Calculations on YMg7Ag5 (space group Imm2) with r²SCAN yield a plasma frequency of 4.31 eV, a rms Fermi velocity of 5.41 ×10⁵ m/s, a resistivity times mean free path of 15.6 ×10⁻¹⁶ Ω m², a lowest plasma frequency of 4.24 eV, a highest plasma frequency of 4.45 eV and a resistivity times mean free path along best axis of 14.4 ×10⁻¹⁶ Ω m².